DFT results

Within DFT-PBEsol, tetragonal ZrAl in P4/mmm, No. 123 (remark: doubtful: the cell and its end members may not have kept one structure) is found to have a ΔH_mix from the Fm3̄m end members Zr and Al of -472.3 meV per atom.